First-principles data

slab model of the antipolar orthorhombic Pbca ZrO$_2$ (100) surface (free-standing, 6 cation layers), 1 adsorbed HF per face per 27 Å² surface unit cell, indices based on a 10.1 × 5.3 × 5.1 Å unit cell by r²SCAN+rVV10 (remark: not checked against measurements) -> average bond length of surface F bonded to 1 cation 1.97 Å, average Bader charge of surface F bonded to 1 cation -0.74 e, ⟨M–O⟩ bond length of 2-coordinated surface O atoms 1.97 Å, average net atomic charge (Bader) of surface oxygen with 2 cation neighbors -1.21 e, ⟨M–O⟩ bond length of 4-coordinated surface O atoms 2.21 Å, average net atomic charge (Bader) of surface oxygen with 4 cation neighbors -1.36 e
aluminum antimonide, Ga-on-Al substitution, charge q = 0, n$_{def}$ = 1×10²⁰ cm⁻³ by HSE06 (partly with r²SCAN force constants) + T-matrix and Boltzmann transport (remark: the same calculation in r2SCAN missed its lab check) -> average defect scattering rate of 0.5 THz phonons from mass contrast alone 0.0080 ns⁻¹, average defect scattering rate of 1 THz phonons from mass contrast alone 0.18 ns⁻¹, average defect scattering rate of 1.5 THz phonons from mass contrast alone 2.4 ns⁻¹, average defect scattering rate of 2 THz phonons from mass contrast alone 11 ns⁻¹, average defect scattering rate of 3 THz phonons from mass contrast alone 6.6 ns⁻¹
gas-phase reaction Zr(NMe2)3(OtBu) → Zr(NMe2)3 + OtBu by PBE0-D3(BJ) (remark: not checked against measurements) -> bond dissociation enthalpy, ΔH_298 472.9 kJ/mol, ΔS$_{rxn}$ at 298 K and 1 bar 176 J/(mol K)
InGaZnO$_4$ in a low-density amorphous state at 5.24 g/cm³, O atom (of a hydroxyl; neighbours In at 2.22 Å (which has 5 O), In at 2.23 Å (6 O), In at 2.41 Å (3 O); H at 0.972 Å; 0.97 Å from the defect) at interstitial H (charge -1; as a hydroxyl; nearest metals In at 2.5 Å, In at 2.7 Å, Zn at 2.8 Å, In at 2.8 Å and In at 3.1 Å) by LAK ΔSCF on r²SCAN geometries (remark: a learned potential made the glass; metals trap two of the electrons, and in HSE06 such forms are almost never as stable as charge +1; includes a lasting rearrangement of the glass; without the cell's charged background, about 0.2 eV higher per unit of positive charge) -> ΔBE(O 1s) relative to the O mean in the defect-free film 1.62 eV